DFT results

| compound | case | functional | remark | net spin polarization N↑ − N↓ in charge state 0 [Bohr magnetons] | smallest Si-Si interatomic distance across the vacant site (charge state 0) [angstrom] |
|---|---|---|---|---|---|
| normally bonded Si-Si pair close to the interface in SiO2-on-Si(110) model 2 | 1.9 Å into the Si from interface 2, at a site bonded to 1 O + 3 Si | HSE06 | one site in one model | 0.00 | 2.33 |